Computed values

| Formula | Space group | Theory | Remark | Conduction-band effective mass [m_e] |
|---|---|---|---|---|
| C22H24O4 | P-1 | HSE06+D3(BJ) | doubtful: the cell isn't fully relaxed | 3.25 |